Relaxed structures from a DFT study of Ru at the Σ7 (321)[-111] symmetric tilt grain boundary in fcc Rh

They can include metastable forms and reference structures, such as a clean host or a free molecule. Learned potentials proposed many of the starting structures, and made any amorphous part.

A slab (Rh143Ru, net moment 11.5 μB), relaxed in r2SCAN with the first 24 atoms held:
144
Lattice="8.7772 -4.1051 0 2.1943 8.2103 0 0 0 36.84" pbc="T T F"
Rh 3.808 -0.15 16.514
Rh 1.614 3.955 16.514
Rh 8.196 3.955 16.514
Rh 6.025 -1.67 17.04
Rh 3.83 2.435 17.04
Rh 10.413 2.435 17.04
Rh 8.342 -2.913 17.57
Rh 6.148 1.192 17.57
Rh 3.953 5.297 17.57
Rh 1.571 -0.426 17.893
Rh 8.153 -0.427 17.893
Rh 5.959 3.678 17.893
Rh 4.862 -0.426 18.942
Rh 2.667 3.678 18.942
Rh 9.25 3.678 18.942
Rh 2.856 1.192 19.265
Rh 9.439 1.192 19.265
Rh 7.245 5.297 19.265
Rh 9.316 -1.67 19.795
Rh 7.122 2.435 19.795
Rh 4.927 6.54 19.795
Rh 0.517 -0.15 20.321
Rh 7.099 -0.15 20.321
Rh 4.905 3.955 20.321
Rh 1.697 0.466 6.492
Rh 8.28 0.466 6.492
Rh 6.086 4.572 6.492
Rh 3.847 -1.026 6.951
Rh 1.653 3.079 6.951
Rh 8.236 3.079 6.951
Rh 6.038 -2.503 7.415
Rh 3.844 1.602 7.415
Rh 1.649 5.707 7.415
Rh 6.043 0.14 7.869
Rh 3.849 4.245 7.869
Rh 10.431 4.245 7.869
Rh 8.215 -1.349 8.345
Rh 6.02 2.756 8.345
Rh 3.826 6.862 8.345
Rh 1.636 1.313 8.911
Rh 8.219 1.313 8.911
Rh 6.025 5.418 8.911
Rh 3.85 -0.137 9.418
Rh 1.655 3.968 9.418
Rh 8.238 3.968 9.418
Rh 6.048 -1.598 9.922
Rh 3.854 2.507 9.922
Rh 10.436 2.507 9.922
Rh 8.238 -3.061 10.416
Rh 6.044 1.044 10.416
Rh 3.849 5.149 10.416
Rh 1.643 -0.428 10.938
Rh 8.225 -0.428 10.938
Rh 6.031 3.677 10.938
Rh 1.642 2.211 11.424
Rh 8.225 2.211 11.424
Rh 6.031 6.316 11.424
Rh 3.842 0.738 11.919
Rh 1.648 4.844 11.919
Rh 8.231 4.843 11.919
Rh 6.029 -0.746 12.453
Rh 3.835 3.359 12.454
Rh 10.418 3.359 12.454
Rh 8.235 -2.212 12.944
Rh 6.04 1.893 12.944
Rh 3.846 5.998 12.944
Rh 1.652 0.436 13.453
Rh 8.235 0.436 13.453
Rh 6.041 4.541 13.453
Rh 3.846 -1.023 13.973
Rh 1.652 3.082 13.972
Rh 8.235 3.082 13.972
Rh 6.038 -2.489 14.482
Rh 3.843 1.616 14.482
Rh 1.649 5.722 14.482
Rh 6.024 0.14 15.004
Rh 3.83 4.245 15.003
Rh 10.412 4.245 15.004
Rh 8.221 -1.332 15.466
Rh 6.027 2.773 15.466
Rh 3.832 6.878 15.466
Rh 1.653 1.333 15.987
Rh 8.236 1.332 15.987
Rh 6.041 5.438 15.987
Rh 7.139 -2.773 20.848
Rh 4.944 1.333 20.847
Rh 2.75 5.437 20.848
Rh 4.93 -1.333 21.368
Rh 2.735 2.774 21.37
Rh 9.318 2.772 21.369
Rh 2.735 0.14 21.832
Rh 9.316 0.141 21.832
Rh 7.121 4.245 21.831
Rh 0.552 1.617 22.355
Rh 7.135 1.616 22.352
Rh 4.939 5.72 22.353
Rh 7.138 -1.023 22.862
Rh 4.942 3.081 22.863
Rh 2.749 7.19 22.856
Rh 4.942 0.436 23.382
Rh 2.748 4.541 23.386
Rh 9.332 4.54 23.382
Rh 4.942 -2.211 23.891
Rh 2.748 1.888 23.889
Rh 9.332 1.892 23.893
Rh 2.735 -0.747 24.383
Rh 9.322 -0.745 24.385
Rh 7.125 3.358 24.382
Rh 0.551 0.736 24.918
Rh 7.131 0.739 24.912
Rh 4.941 4.842 24.912
Rh 7.129 -1.894 25.411
Rh 4.932 2.212 25.413
Rh 2.741 6.311 25.419
Rh 4.936 -0.425 25.895
Rh 2.74 3.69 25.91
Rh 9.32 3.679 25.894
Rh 2.75 1.042 26.42
Rh 9.354 1.05 26.428
Rh 7.137 5.148 26.418
Rh 9.337 -1.599 26.91
Rh 7.152 2.505 26.913
Rh 4.94 6.605 26.913
Rh 0.557 -0.156 27.417
Rh 7.142 -0.137 27.415
Rh 4.932 3.975 27.417
Rh 7.121 -2.794 27.922
Rh 4.928 1.314 27.924
Ru 2.735 5.424 27.96
Rh 4.92 -1.349 28.482
Rh 2.725 2.768 28.471
Rh 9.324 2.75 28.486
Rh 9.34 0.143 28.948
Rh 2.752 0.14 28.97
Rh 7.134 4.248 28.964
Rh 0.55 1.605 29.412
Rh 7.135 1.604 29.415
Rh 4.928 5.712 29.418
Rh 7.129 -1.03 29.884
Rh 4.945 3.08 29.882
Rh 2.755 7.183 29.879
Rh 4.99 0.465 30.339
Rh 2.797 4.562 30.339
Rh 9.37 4.577 30.337

A slab (Rh143Ru, net moment 12.2 μB), relaxed in r2SCAN with the first 24 atoms held:
144
Lattice="8.7772 -4.1051 0 2.1943 8.2103 0 0 0 36.84" pbc="T T F"
Rh 3.808 -0.15 16.514
Rh 1.614 3.955 16.514
Rh 8.196 3.955 16.514
Rh 6.025 -1.67 17.04
Rh 3.83 2.435 17.04
Rh 10.413 2.435 17.04
Rh 8.342 -2.913 17.57
Rh 6.148 1.192 17.57
Rh 3.953 5.297 17.57
Rh 1.571 -0.426 17.893
Rh 8.153 -0.427 17.893
Rh 5.959 3.678 17.893
Rh 4.862 -0.426 18.942
Rh 2.667 3.678 18.942
Rh 9.25 3.678 18.942
Rh 2.856 1.192 19.265
Rh 9.439 1.192 19.265
Rh 7.245 5.297 19.265
Rh 9.316 -1.67 19.795
Rh 7.122 2.435 19.795
Rh 4.927 6.54 19.795
Rh 0.517 -0.15 20.321
Rh 7.099 -0.15 20.321
Rh 4.905 3.955 20.321
Rh 1.697 0.467 6.492
Rh 8.28 0.467 6.492
Rh 6.085 4.572 6.492
Rh 3.847 -1.025 6.951
Rh 1.652 3.08 6.951
Rh 8.235 3.08 6.951
Rh 6.038 -2.503 7.415
Rh 3.843 1.602 7.415
Rh 1.649 5.707 7.415
Rh 6.042 0.14 7.868
Rh 3.848 4.245 7.868
Rh 10.431 4.245 7.868
Rh 8.214 -1.349 8.345
Rh 6.02 2.756 8.345
Rh 3.826 6.862 8.345
Rh 1.636 1.313 8.911
Rh 8.219 1.313 8.911
Rh 6.024 5.418 8.911
Rh 3.849 -0.137 9.418
Rh 1.655 3.968 9.418
Rh 8.238 3.968 9.418
Rh 6.048 -1.598 9.922
Rh 3.853 2.507 9.922
Rh 10.436 2.507 9.921
Rh 8.238 -3.061 10.416
Rh 6.043 1.044 10.416
Rh 3.849 5.149 10.416
Rh 1.642 -0.428 10.938
Rh 8.225 -0.428 10.938
Rh 6.031 3.677 10.938
Rh 1.642 2.211 11.424
Rh 8.225 2.211 11.424
Rh 6.031 6.316 11.424
Rh 3.842 0.738 11.919
Rh 1.648 4.844 11.919
Rh 8.231 4.844 11.919
Rh 6.029 -0.746 12.453
Rh 3.835 3.359 12.453
Rh 10.417 3.359 12.453
Rh 8.234 -2.212 12.944
Rh 6.04 1.893 12.944
Rh 3.846 5.998 12.944
Rh 1.652 0.436 13.453
Rh 8.235 0.436 13.453
Rh 6.04 4.541 13.453
Rh 3.846 -1.023 13.973
Rh 1.652 3.082 13.972
Rh 8.235 3.082 13.972
Rh 6.037 -2.489 14.482
Rh 3.843 1.616 14.482
Rh 1.649 5.722 14.482
Rh 6.024 0.14 15.004
Rh 3.83 4.246 15.004
Rh 10.412 4.245 15.004
Rh 8.221 -1.332 15.466
Rh 6.027 2.773 15.466
Rh 3.832 6.878 15.466
Rh 1.653 1.333 15.987
Rh 8.236 1.332 15.987
Rh 6.041 5.438 15.987
Rh 7.138 -2.772 20.848
Rh 4.944 1.332 20.848
Rh 2.75 5.437 20.848
Rh 4.931 -1.332 21.37
Rh 2.735 2.772 21.369
Rh 9.322 2.772 21.369
Rh 2.733 0.141 21.831
Rh 9.314 0.139 21.832
Rh 7.121 4.246 21.832
Rh 7.136 1.619 22.344
Rh 0.551 1.615 22.354
Rh 4.941 5.722 22.353
Rh 7.138 -1.023 22.866
Rh 4.944 3.081 22.863
Rh 2.748 7.187 22.863
Rh 4.945 0.435 23.384
Rh 2.748 4.542 23.384
Rh 9.331 4.536 23.378
Rh 4.945 -2.213 23.892
Rh 2.749 1.892 23.892
Rh 9.33 1.891 23.893
Rh 2.738 -0.745 24.378
Rh 9.323 -0.747 24.378
Rh 7.128 3.357 24.382
Rh 0.55 0.739 24.918
Rh 7.135 0.734 24.927
Rh 4.94 4.844 24.917
Rh 7.128 -1.885 25.421
Rh 4.931 2.212 25.409
Rh 2.742 6.32 25.41
Rh 4.952 -0.425 25.904
Rh 2.737 3.677 25.897
Rh 9.322 3.678 25.9
Rh 2.758 1.041 26.419
Rh 9.321 1.035 26.423
Rh 7.138 5.151 26.416
Rh 9.326 -1.592 26.914
Rh 7.144 2.494 26.913
Rh 4.951 6.614 26.913
Rh 0.557 -0.134 27.417
Ru 7.148 -0.133 27.431
Rh 4.947 3.967 27.415
Rh 7.119 -2.778 27.92
Rh 4.943 1.304 27.922
Rh 2.733 5.417 27.923
Rh 4.93 -1.341 28.474
Rh 2.724 2.76 28.488
Rh 9.314 2.752 28.496
Rh 9.332 0.136 28.95
Rh 2.753 0.143 28.963
Rh 7.138 4.248 28.959
Rh 0.552 1.605 29.424
Rh 7.139 1.591 29.413
Rh 4.938 5.704 29.42
Rh 7.141 -1.018 29.873
Rh 4.945 3.08 29.88
Rh 2.753 7.185 29.881
Rh 4.987 0.467 30.343
Rh 2.801 4.569 30.346
Rh 9.376 4.564 30.335

A slab (Rh143Ru, net moment 11.5 μB), relaxed in r2SCAN with the first 24 atoms held:
144
Lattice="8.7772 -4.1051 0 2.1943 8.2103 0 0 0 36.84" pbc="T T F"
Rh 3.808 -0.15 16.514
Rh 1.614 3.955 16.514
Rh 8.196 3.955 16.514
Rh 6.025 -1.67 17.04
Rh 3.83 2.435 17.04
Rh 10.413 2.435 17.04
Rh 8.342 -2.913 17.57
Rh 6.148 1.192 17.57
Rh 3.953 5.297 17.57
Rh 1.571 -0.426 17.893
Rh 8.153 -0.427 17.893
Rh 5.959 3.678 17.893
Rh 4.862 -0.426 18.942
Rh 2.667 3.678 18.942
Rh 9.25 3.678 18.942
Rh 2.856 1.192 19.265
Rh 9.439 1.192 19.265
Rh 7.245 5.297 19.265
Rh 9.316 -1.67 19.795
Rh 7.122 2.435 19.795
Rh 4.927 6.54 19.795
Rh 0.517 -0.15 20.321
Rh 7.099 -0.15 20.321
Rh 4.905 3.955 20.321
Rh 1.697 0.467 6.492
Rh 8.28 0.466 6.492
Rh 6.085 4.572 6.492
Rh 3.847 -1.026 6.951
Rh 1.652 3.079 6.951
Rh 8.235 3.08 6.951
Rh 6.038 -2.503 7.415
Rh 3.844 1.602 7.415
Rh 1.649 5.707 7.415
Rh 6.043 0.14 7.869
Rh 3.848 4.245 7.869
Rh 10.431 4.245 7.868
Rh 8.214 -1.349 8.345
Rh 6.02 2.756 8.345
Rh 3.826 6.862 8.345
Rh 1.636 1.313 8.911
Rh 8.219 1.313 8.911
Rh 6.025 5.418 8.911
Rh 3.849 -0.137 9.418
Rh 1.655 3.968 9.418
Rh 8.238 3.968 9.418
Rh 6.048 -1.598 9.922
Rh 3.853 2.507 9.922
Rh 10.436 2.507 9.922
Rh 8.238 -3.061 10.416
Rh 6.044 1.044 10.416
Rh 3.849 5.149 10.416
Rh 1.642 -0.428 10.938
Rh 8.225 -0.428 10.938
Rh 6.031 3.677 10.939
Rh 1.642 2.211 11.424
Rh 8.225 2.211 11.424
Rh 6.031 6.316 11.424
Rh 3.842 0.738 11.919
Rh 1.648 4.844 11.919
Rh 8.231 4.844 11.919
Rh 6.029 -0.746 12.454
Rh 3.835 3.359 12.453
Rh 10.418 3.359 12.453
Rh 8.235 -2.212 12.944
Rh 6.04 1.893 12.944
Rh 3.846 5.998 12.944
Rh 1.652 0.436 13.453
Rh 8.235 0.436 13.453
Rh 6.04 4.541 13.453
Rh 3.846 -1.023 13.973
Rh 1.652 3.082 13.972
Rh 8.235 3.082 13.973
Rh 6.037 -2.489 14.482
Rh 3.843 1.616 14.482
Rh 1.649 5.722 14.482
Rh 6.024 0.14 15.004
Rh 3.829 4.245 15.004
Rh 10.412 4.245 15.004
Rh 8.221 -1.332 15.466
Rh 6.027 2.773 15.466
Rh 3.832 6.878 15.466
Rh 1.653 1.332 15.987
Rh 8.236 1.332 15.987
Rh 6.041 5.438 15.987
Rh 7.139 -2.773 20.848
Rh 4.944 1.332 20.849
Rh 2.75 5.439 20.844
Rh 4.93 -1.333 21.369
Rh 2.736 2.772 21.371
Rh 9.319 2.771 21.369
Rh 2.732 0.139 21.833
Rh 9.317 0.139 21.832
Rh 7.122 4.244 21.83
Rh 0.552 1.615 22.353
Rh 7.135 1.615 22.353
Rh 4.941 5.718 22.353
Rh 7.139 -1.024 22.861
Rh 4.943 3.081 22.864
Rh 2.749 7.184 22.863
Rh 4.943 0.434 23.383
Rh 2.75 4.541 23.381
Rh 9.333 4.539 23.382
Rh 4.942 -2.214 23.89
Rh 2.749 1.892 23.894
Rh 9.333 1.89 23.892
Rh 2.736 -0.753 24.377
Rh 9.322 -0.748 24.384
Rh 7.126 3.359 24.381
Rh 0.552 0.735 24.917
Rh 7.133 0.736 24.917
Rh 4.939 4.841 24.919
Rh 7.124 -1.896 25.405
Rh 4.938 2.209 25.409
Rh 2.74 6.313 25.415
Rh 4.931 -0.429 25.897
Rh 2.741 3.669 25.916
Rh 9.324 3.677 25.897
Rh 2.752 1.05 26.425
Rh 9.333 1.045 26.417
Rh 7.144 5.153 26.418
Rh 9.349 -1.6 26.916
Rh 7.144 2.507 26.913
Rh 4.95 6.614 26.919
Rh 0.557 -0.136 27.419
Rh 7.144 -0.142 27.414
Rh 4.944 3.966 27.419
Rh 7.126 -2.792 27.923
Rh 4.919 1.317 27.921
Rh 2.732 5.408 27.932
Rh 4.92 -1.349 28.49
Ru 2.732 2.769 28.476
Rh 9.308 2.755 28.491
Rh 9.337 0.128 28.95
Rh 2.751 0.167 28.964
Rh 7.142 4.243 28.96
Rh 0.582 1.615 29.416
Rh 7.126 1.605 29.417
Rh 4.937 5.701 29.429
Rh 7.139 -1.026 29.88
Rh 4.919 3.065 29.881
Rh 2.753 7.191 29.875
Rh 4.987 0.464 30.342
Rh 2.801 4.53 30.331
Rh 9.38 4.575 30.338

A slab (Rh143Ru, net moment 12.6 μB), relaxed in r2SCAN with the first 24 atoms held:
144
Lattice="8.7772 -4.1051 0 2.1943 8.2103 0 0 0 36.84" pbc="T T F"
Rh 3.808 -0.15 16.514
Rh 1.614 3.955 16.514
Rh 8.196 3.955 16.514
Rh 6.025 -1.67 17.04
Rh 3.83 2.435 17.04
Rh 10.413 2.435 17.04
Rh 8.342 -2.913 17.57
Rh 6.148 1.192 17.57
Rh 3.953 5.297 17.57
Rh 1.571 -0.426 17.893
Rh 8.153 -0.427 17.893
Rh 5.959 3.678 17.893
Rh 4.862 -0.426 18.942
Rh 2.667 3.678 18.942
Rh 9.25 3.678 18.942
Rh 2.856 1.192 19.265
Rh 9.439 1.192 19.265
Rh 7.245 5.297 19.265
Rh 9.316 -1.67 19.795
Rh 7.122 2.435 19.795
Rh 4.927 6.54 19.795
Rh 0.517 -0.15 20.321
Rh 7.099 -0.15 20.321
Rh 4.905 3.955 20.321
Rh 1.697 0.467 6.492
Rh 8.28 0.467 6.492
Rh 6.086 4.572 6.492
Rh 3.847 -1.025 6.951
Rh 1.653 3.08 6.951
Rh 8.235 3.08 6.951
Rh 6.038 -2.503 7.415
Rh 3.844 1.602 7.415
Rh 1.649 5.707 7.415
Rh 6.043 0.14 7.869
Rh 3.848 4.245 7.869
Rh 10.431 4.245 7.869
Rh 8.214 -1.349 8.345
Rh 6.02 2.756 8.345
Rh 3.826 6.862 8.345
Rh 1.636 1.313 8.911
Rh 8.219 1.313 8.911
Rh 6.025 5.418 8.911
Rh 3.85 -0.137 9.418
Rh 1.655 3.968 9.418
Rh 8.238 3.968 9.418
Rh 6.048 -1.598 9.922
Rh 3.854 2.507 9.922
Rh 10.436 2.507 9.922
Rh 8.238 -3.061 10.416
Rh 6.044 1.044 10.416
Rh 3.849 5.149 10.416
Rh 1.643 -0.428 10.939
Rh 8.225 -0.428 10.939
Rh 6.031 3.677 10.939
Rh 1.642 2.211 11.424
Rh 8.225 2.211 11.424
Rh 6.031 6.316 11.424
Rh 3.842 0.738 11.919
Rh 1.648 4.844 11.919
Rh 8.231 4.844 11.919
Rh 6.029 -0.746 12.454
Rh 3.835 3.359 12.454
Rh 10.418 3.359 12.454
Rh 8.235 -2.212 12.944
Rh 6.04 1.893 12.944
Rh 3.846 5.998 12.944
Rh 1.652 0.436 13.453
Rh 8.235 0.436 13.453
Rh 6.04 4.541 13.453
Rh 3.846 -1.023 13.973
Rh 1.652 3.082 13.972
Rh 8.235 3.082 13.973
Rh 6.037 -2.489 14.482
Rh 3.843 1.616 14.482
Rh 1.649 5.722 14.482
Rh 6.024 0.14 15.004
Rh 3.83 4.245 15.004
Rh 10.412 4.246 15.004
Rh 8.221 -1.332 15.466
Rh 6.027 2.773 15.466
Rh 3.832 6.878 15.466
Rh 1.653 1.333 15.987
Rh 8.236 1.332 15.987
Rh 6.041 5.438 15.987
Rh 7.139 -2.772 20.848
Rh 4.944 1.333 20.847
Rh 2.75 5.437 20.849
Rh 4.93 -1.333 21.369
Rh 2.735 2.773 21.369
Rh 9.317 2.772 21.369
Rh 2.733 0.141 21.831
Rh 9.315 0.14 21.831
Rh 7.12 4.246 21.831
Rh 0.552 1.617 22.354
Rh 7.134 1.617 22.352
Rh 4.941 5.722 22.355
Rh 7.138 -1.022 22.863
Rh 4.943 3.083 22.862
Rh 2.748 7.189 22.86
Rh 4.944 0.437 23.38
Rh 2.748 4.541 23.382
Rh 9.331 4.541 23.382
Rh 4.944 -2.213 23.89
Rh 2.749 1.893 23.89
Rh 9.331 1.893 23.89
Rh 2.74 -0.746 24.379
Rh 9.321 -0.745 24.383
Rh 7.125 3.359 24.382
Rh 0.551 0.739 24.917
Rh 7.134 0.74 24.915
Rh 4.938 4.843 24.918
Rh 7.129 -1.895 25.411
Rh 4.931 2.211 25.414
Rh 2.74 6.32 25.402
Rh 4.933 -0.428 25.893
Rh 2.739 3.677 25.895
Rh 9.323 3.676 25.899
Rh 2.751 1.038 26.414
Rh 9.334 1.044 26.421
Rh 7.141 5.15 26.421
Rh 9.341 -1.595 26.915
Rh 7.144 2.506 26.916
Rh 4.951 6.614 26.912
Rh 0.561 -0.137 27.419
Rh 7.134 -0.139 27.407
Rh 4.946 3.968 27.417
Rh 7.125 -2.791 27.924
Rh 4.924 1.31 27.925
Rh 2.733 5.421 27.925
Rh 4.929 -1.344 28.487
Rh 2.728 2.759 28.506
Rh 9.31 2.756 28.491
Rh 2.749 0.135 28.967
Rh 9.345 0.145 28.992
Rh 7.14 4.247 28.968
Rh 0.548 1.614 29.421
Rh 7.148 1.593 29.418
Rh 4.938 5.699 29.432
Rh 7.141 -1.024 29.881
Rh 4.943 3.081 29.889
Rh 2.743 7.177 29.89
Rh 4.993 0.469 30.339
Ru 2.809 4.569 30.309
Rh 9.382 4.571 30.339

A slab (Rh143Ru, net moment 5.8 μB), relaxed in r2SCAN with the first 24 atoms held:
144
Lattice="8.7772 -4.1051 0 2.1943 8.2103 0 0 0 36.84" pbc="T T F"
Rh 3.808 -0.15 16.514
Rh 1.614 3.955 16.514
Rh 8.196 3.955 16.514
Rh 6.025 -1.67 17.04
Rh 3.83 2.435 17.04
Rh 10.413 2.435 17.04
Rh 8.342 -2.913 17.57
Rh 6.148 1.192 17.57
Rh 3.953 5.297 17.57
Rh 1.571 -0.426 17.893
Rh 8.153 -0.427 17.893
Rh 5.959 3.678 17.893
Rh 4.862 -0.426 18.942
Rh 2.667 3.678 18.942
Rh 9.25 3.678 18.942
Rh 2.856 1.192 19.265
Rh 9.439 1.192 19.265
Rh 7.245 5.297 19.265
Rh 9.316 -1.67 19.795
Rh 7.122 2.435 19.795
Rh 4.927 6.54 19.795
Rh 0.517 -0.15 20.321
Rh 7.099 -0.15 20.321
Rh 4.905 3.955 20.321
Ru 3.903 6.047 6.03
Rh 1.687 0.415 6.478
Rh 8.3 0.463 6.497
Rh 6.048 4.596 6.477
Rh 3.852 -1.026 6.923
Rh 1.635 3.056 6.928
Rh 8.241 3.077 6.949
Rh 1.677 5.735 7.32
Rh 6.028 -2.507 7.411
Rh 3.832 1.59 7.416
Rh 3.838 4.217 7.842
Rh 6.055 0.148 7.868
Rh 10.418 4.259 7.855
Rh 8.209 -1.341 8.338
Rh 6.024 2.75 8.335
Rh 3.829 6.887 8.418
Rh 1.632 1.326 8.915
Rh 8.231 1.323 8.91
Rh 6.029 5.409 8.918
Rh 3.857 -0.13 9.426
Rh 1.657 3.969 9.397
Rh 8.235 3.969 9.413
Rh 6.046 -1.596 9.916
Rh 3.854 2.506 9.919
Rh 10.429 2.506 9.916
Rh 8.237 -3.059 10.404
Rh 6.034 1.041 10.42
Rh 3.845 5.14 10.424
Rh 1.642 -0.424 10.943
Rh 8.224 -0.424 10.929
Rh 6.029 3.673 10.935
Rh 1.642 2.211 11.425
Rh 8.225 2.212 11.419
Rh 6.027 6.311 11.416
Rh 3.845 0.729 11.936
Rh 1.645 4.843 11.913
Rh 8.23 4.843 11.916
Rh 6.03 -0.749 12.453
Rh 3.835 3.357 12.453
Rh 10.419 3.364 12.452
Rh 8.234 -2.212 12.941
Rh 6.039 1.891 12.945
Rh 3.845 6 12.947
Rh 8.234 0.436 13.447
Rh 1.652 0.442 13.466
Rh 6.04 4.539 13.452
Rh 3.846 -1.025 13.973
Rh 1.651 3.083 13.967
Rh 8.233 3.081 13.972
Rh 6.037 -2.491 14.481
Rh 3.842 1.615 14.482
Rh 1.647 5.72 14.478
Rh 6.024 0.138 15.005
Rh 3.829 4.244 15.003
Rh 10.412 4.244 15.001
Rh 8.222 -1.331 15.465
Rh 6.026 2.772 15.467
Rh 3.832 6.876 15.466
Rh 1.652 1.334 15.989
Rh 8.235 1.332 15.985
Rh 6.041 5.439 15.985
Rh 7.139 -2.772 20.847
Rh 4.944 1.333 20.848
Rh 2.75 5.438 20.848
Rh 4.928 -1.331 21.369
Rh 2.736 2.774 21.369
Rh 9.32 2.774 21.367
Rh 2.732 0.142 21.833
Rh 9.316 0.141 21.829
Rh 7.12 4.247 21.83
Rh 0.553 1.617 22.347
Rh 7.134 1.618 22.35
Rh 4.94 5.726 22.355
Rh 7.137 -1.023 22.858
Rh 4.942 3.084 22.863
Rh 2.749 7.183 22.873
Rh 4.943 0.437 23.381
Rh 2.748 4.538 23.385
Rh 9.331 4.54 23.379
Rh 4.941 -2.212 23.89
Rh 2.748 1.894 23.891
Rh 9.327 1.888 23.889
Rh 2.738 -0.737 24.398
Rh 9.322 -0.744 24.379
Rh 7.124 3.36 24.379
Rh 0.55 0.742 24.918
Rh 7.131 0.74 24.909
Rh 4.938 4.848 24.912
Rh 7.129 -1.897 25.4
Rh 4.933 2.216 25.411
Rh 2.739 6.317 25.407
Rh 4.942 -0.424 25.899
Rh 2.742 3.685 25.905
Rh 9.323 3.674 25.887
Rh 2.751 1.04 26.418
Rh 9.339 1.045 26.421
Rh 7.139 5.148 26.415
Rh 9.34 -1.592 26.899
Rh 7.149 2.507 26.91
Rh 4.944 6.608 26.923
Rh 0.561 -0.146 27.413
Rh 7.123 -0.148 27.407
Rh 4.937 3.977 27.422
Rh 7.124 -2.799 27.914
Rh 4.922 1.316 27.919
Rh 2.728 5.394 27.997
Rh 4.92 -1.351 28.48
Rh 2.741 2.794 28.478
Rh 9.326 2.754 28.476
Rh 9.317 0.124 28.912
Rh 2.758 0.15 28.975
Rh 7.144 4.251 28.966
Rh 0.561 1.625 29.397
Rh 7.142 1.599 29.414
Rh 4.92 5.694 29.401
Rh 4.995 3.065 29.849
Rh 2.775 7.24 29.845
Rh 7.134 -1.029 29.874
Rh 4.993 0.464 30.331
Rh 9.383 4.582 30.332

A slab (Rh144, net moment 9.4 μB), relaxed in r2SCAN with the first 24 atoms held:
144
Lattice="8.7772 -4.1051 0 2.1943 8.2103 0 0 0 36.84" pbc="T T F"
Rh 3.808 -0.15 16.514
Rh 1.614 3.955 16.514
Rh 8.196 3.955 16.514
Rh 6.025 -1.67 17.04
Rh 3.83 2.435 17.04
Rh 10.413 2.435 17.04
Rh 8.342 -2.913 17.57
Rh 6.148 1.192 17.57
Rh 3.953 5.297 17.57
Rh 1.571 -0.426 17.893
Rh 8.153 -0.427 17.893
Rh 5.959 3.678 17.893
Rh 4.862 -0.426 18.942
Rh 2.667 3.678 18.942
Rh 9.25 3.678 18.942
Rh 2.856 1.192 19.265
Rh 9.439 1.192 19.265
Rh 7.245 5.297 19.265
Rh 9.316 -1.67 19.795
Rh 7.122 2.435 19.795
Rh 4.927 6.54 19.795
Rh 0.517 -0.15 20.321
Rh 7.099 -0.15 20.321
Rh 4.905 3.955 20.321
Rh 3.891 6.046 6
Rh 1.69 0.424 6.483
Rh 8.293 0.463 6.494
Rh 6.054 4.59 6.482
Rh 3.855 -1.022 6.93
Rh 1.636 3.052 6.931
Rh 8.229 3.081 6.947
Rh 1.664 5.729 7.347
Rh 6.029 -2.509 7.412
Rh 3.835 1.594 7.418
Rh 6.043 0.14 7.862
Rh 3.836 4.211 7.857
Rh 10.418 4.256 7.857
Rh 8.207 -1.343 8.337
Rh 6.024 2.749 8.338
Rh 3.826 6.883 8.416
Rh 1.629 1.326 8.915
Rh 8.233 1.322 8.904
Rh 6.029 5.41 8.918
Rh 3.854 -0.133 9.425
Rh 1.653 3.965 9.401
Rh 8.234 3.968 9.415
Rh 6.046 -1.598 9.917
Rh 3.853 2.511 9.916
Rh 10.429 2.505 9.919
Rh 8.235 -3.059 10.406
Rh 6.033 1.039 10.418
Rh 3.845 5.14 10.422
Rh 1.64 -0.429 10.933
Rh 8.222 -0.425 10.928
Rh 6.029 3.672 10.937
Rh 1.641 2.209 11.426
Rh 8.225 2.209 11.418
Rh 6.028 6.311 11.419
Rh 3.841 0.728 11.934
Rh 1.644 4.841 11.915
Rh 8.23 4.842 11.916
Rh 6.028 -0.749 12.452
Rh 3.834 3.356 12.453
Rh 10.419 3.362 12.452
Rh 8.234 -2.212 12.941
Rh 6.038 1.89 12.943
Rh 3.845 6 12.947
Rh 8.233 0.435 13.447
Rh 1.652 0.441 13.464
Rh 6.04 4.538 13.452
Rh 3.845 -1.027 13.975
Rh 1.651 3.082 13.969
Rh 8.233 3.08 13.97
Rh 6.037 -2.492 14.481
Rh 3.842 1.614 14.482
Rh 1.647 5.721 14.479
Rh 6.024 0.138 15.004
Rh 3.828 4.244 15.002
Rh 10.412 4.244 15.001
Rh 8.221 -1.332 15.465
Rh 6.026 2.772 15.466
Rh 3.831 6.876 15.466
Rh 1.652 1.334 15.989
Rh 8.235 1.332 15.985
Rh 6.041 5.438 15.985
Rh 7.139 -2.772 20.847
Rh 4.944 1.333 20.848
Rh 2.75 5.438 20.848
Rh 4.928 -1.331 21.368
Rh 2.736 2.774 21.369
Rh 9.32 2.774 21.367
Rh 2.732 0.142 21.833
Rh 9.316 0.141 21.829
Rh 7.12 4.247 21.83
Rh 0.553 1.617 22.347
Rh 7.134 1.618 22.349
Rh 4.94 5.726 22.355
Rh 7.137 -1.023 22.857
Rh 4.942 3.084 22.863
Rh 2.749 7.183 22.873
Rh 4.943 0.437 23.381
Rh 2.747 4.538 23.385
Rh 9.331 4.54 23.379
Rh 4.941 -2.212 23.89
Rh 2.748 1.894 23.891
Rh 9.327 1.888 23.889
Rh 2.738 -0.737 24.398
Rh 9.322 -0.744 24.379
Rh 7.124 3.36 24.379
Rh 0.55 0.742 24.918
Rh 7.131 0.74 24.909
Rh 4.938 4.848 24.912
Rh 7.129 -1.897 25.4
Rh 4.933 2.216 25.412
Rh 2.739 6.317 25.407
Rh 4.942 -0.424 25.899
Rh 2.742 3.685 25.905
Rh 9.323 3.674 25.887
Rh 2.751 1.04 26.417
Rh 9.339 1.045 26.421
Rh 7.139 5.148 26.415
Rh 9.34 -1.592 26.898
Rh 7.149 2.507 26.91
Rh 4.943 6.608 26.923
Rh 0.561 -0.147 27.412
Rh 7.122 -0.148 27.406
Rh 4.936 3.977 27.422
Rh 7.124 -2.8 27.913
Rh 4.922 1.315 27.919
Rh 2.728 5.393 27.997
Rh 4.92 -1.351 28.48
Rh 2.741 2.794 28.478
Rh 9.325 2.753 28.475
Rh 9.317 0.123 28.911
Rh 2.758 0.15 28.975
Rh 7.144 4.25 28.966
Rh 0.561 1.625 29.396
Rh 7.143 1.598 29.413
Rh 4.92 5.693 29.401
Rh 4.995 3.064 29.848
Rh 2.774 7.24 29.845
Rh 7.134 -1.029 29.873
Rh 4.994 0.464 30.33
Rh 9.383 4.582 30.331
